Formula & Space group & Theory & Enthalpy of mixing ΔH$_{mix}$ from the P4/nmm end members ScRuC$_2$ and ScCoC$_2$ [meV atom⁻¹] \\
\hline
Sc$_2$CoRuC$_4$ & No. 115 & SevenNet-0 (machine-learned potential) & -3.764 \\